DFT results

rev-vdW-DF2//r2SCAN+rVV10 gives the removal of one surface atom as H2O(g) on initially clean SrO-terminated tetragonal SrTiO3(001) slab with 7.4 HF per square nanometre adsorbed (periodic surface cell, 1.21 nm² in area) (remark: not checked against measurements; a rebuilt layer, which a real surface needn't reach; an upper bound) a removal energy (at the easiest site found, with any ligands taken from the surface) of 0.97 eV.

HSE06//r2SCAN+rVV10 gives the removal of one surface atom as GeH4(g) on Ge(111):H with one H on every top-layer Ge atom, plus 1.6 adsorbed H per nm² (periodic surface cell, 1.25 nm² in area) (remark: not checked against measurements; a rebuilt layer, which a real surface needn't reach; an upper bound) a removal energy (at the easiest site found, with any ligands taken from the surface) of 2.64 eV.